First-principles data

r2SCAN+rVV10 gives a neutral Ce vacancy (20-fold site) in CeNiB4 (I4/mmm) (24-atom cell, from the pure elements) a defect formation enthalpy ΔH$_f$ of 6.14 eV.
r2SCAN+rVV10 predicts that Bi substituting for Mg in orthorhombic MgGeN2 (Pna21) (12.5% Bi) has a total spin moment per cell of 1 μB and a max. atomic spin moment m$_s$ of 0.188 μB.
r2SCAN+rVV10 predicts that a 2D form of Li$_2$ReBr$_6$ (P$\bar{3}$1m) (layer number N = 1) (remark: not the ground state) has a total magnetic moment per atom of 0.33 Bohr magnetons per atom.
DFT-r2SCAN predicts that a thin (110)-oriented layer of La$_2$AsSb (approximately 9 Å thick, {100} in cubic notation, with lutetium replacing the outermost lanthanum) has a work function φ of 4.43 eV.